Simulation summary

With HSEsol, we obtain for ordered Mg0.5Hg0.5Te (R3m, no. 160) a calculated E_g of 1.0 eV.
Calculations on Mg2Co5B4 (Pbam) with r²SCAN yield a formation energy from the elements of -0.2 eV per atom.
Calculations on Lu2CoGa8 (P4/mmm) (start: PBEsol) with G0W0 from PBEsol yield an electron lifetime at 2 eV (G0W0 on PBEsol) of 12.7 fs, an electron inelastic mean free path at 2 eV (G0W0 on top of PBEsol) of 7.8 nm, an inelastic lifetime τ of 2 eV holes from PBEsol-based G0W0 of 5.8 fs, a PBEsol+G₀W₀ inelastic mean free path (IMFP) of 2 eV holes of 2.0 nm and an electron inelastic mean free path at 5 eV (G0W0 on top of PBEsol) of 1.5 nm.
With r²SCAN, we obtain for Hf3Ga3C (Fd-3m, no. 227) a volumetric mass density of 11.11 g cm⁻³, a formation energy ΔE_cp relative to the most competing phases of 135 meV/atom, an E_coh of 5.61 eV per atom and a total DOS at the Fermi energy of 0.40 per eV per atom.
Calculations on ZrSiTe (P4/nmm, no. 129) with rev-vdW-DF2 yield a formation energy from the elements of -0.8 eV per atom.
Calculations on ordered Ge0.5Si0.5O2 (P3121, no. 152) with r²SCAN yield a volumetric mass density of 3.50 g cm⁻³, a formation energy ΔE_cp relative to the most competing phases of 41 meV/atom and an E_coh of 5.70 eV per atom.
With GGA-PBEsol, we obtain for AgMgInTe3 (Cm, no. 8) (temperature: 300) a lattice thermal conductivity along the most conductive direction at room temperature from the Boltzmann transport equation with PBEsol of 2.36 W/m-K, an orientation-averaged κ_ph at room temperature with all elements monoisotopic, from PBEsol Boltzmann transport of 2.07 W/m-K, a τ_4ph⁻¹/τ_tot⁻¹ of heat-carrying modes (300 K, BTE, PBEsol) of 28.4 %, a PBEsol BTE phonon MFP at 50% thermal conductivity accumulation at room temperature of 69.7 nm, a κ_lat (a axis, 300 K, PBEsol BTE) of 1.91 W/m-K and a lattice thermal conductivity along the b axis at room temperature from the Boltzmann transport equation with PBEsol of 2.36 W/m-K.
Calculations on BaGeTeO6 (P312, no. 149) with r²SCAN yield a maximum thickness-extensional electromechanical coupling k_t² of 0.0 %, a maximum longitudinal piezoelectric coefficient d_33 of 1.0 pC/N, a maximum longitudinal piezoelectric stress coefficient of 0.09 C/m2, a maximum effective transverse piezoelectric coefficient e31,f of 0.16 C/m2, a maximum piezoelectric voltage constant g_33 of 10.9 mV m/N and a maximum energy harvesting figure of merit e31,f²/ε of 0.3 GPa.